| crystal | space group | system | functional | remark | transition-state energy for splitting N2 in r2SCAN [eV] |
|---|---|---|---|---|---|
| Ho₂AlSi₂(121) slab | Immm | - | r2SCAN | on (121), next to Ho and Si, at a higher saddle than the lowest, with the bond at 1.93 Å | 0.531 |
| Hf₂CN(10-14) slab | R-3m | - | r2SCAN | on (10−14), next to C and Hf, at a higher saddle than the lowest, with the bond at 1.30 Å | 1.799 |
| ZrSiTe(001) slab | P4/nmm | - | r2SCAN | on (001), next to Te and Zr, at a higher saddle than the lowest, with the bond at 1.21 Å | 4.380 |
| GaHf3N2 | P63/mmc | (10-10) surface | r2SCAN | on (10−10), next to Ga and Hf, at a higher saddle than the lowest, with the bond at 1.60 Å | 0.72 |
| Ho₂Nb₃Si₄(100) slab | P2₁/c | - | r2SCAN | on (100), next to Ho, Nb and Si, at a higher saddle than the lowest, with the bond at 1.73 Å | 0.103 |
| AlB2-type HfB₂(10-11) slab | - | - | r2SCAN | on (10−11), next to B and Hf, at a higher saddle than the lowest, with the bond at 1.29 Å | 0.233 |